DFT (r2SCAN) gives (Al2O3)0.667(GeO2)0.333 glass (remark: a learned potential made the glass) a static dielectric constant ε_0 of 8.55.
r2SCAN with HSE06's shift predicts that (ZnO)0.362(Nb2O5)0.174(Ta2O5)0.168(ZrO2)0.295 glass (remark: a learned potential made the glass) has a computed band gap energy by the Tauc method of 4.49 eV and an index of refraction at 633 nm of 2.120.